Calculated properties

Compound	Case	Functional	Shortest O–Ir bond length between adsorbate and surface [Å]	Shortest C–Ir bond length between adsorbate and surface [Å]	max. O-C bond length (adsorbate) [Å]	Intramolecular O–H bond length of the adsorbed species [Å]
COOH on Ir(111) with 3.9 preadsorbed CO per nm²	simulation cell of 1.03 nm² in the surface plane	rev-vdW-DF2	2.16	1.99	1.33	0.98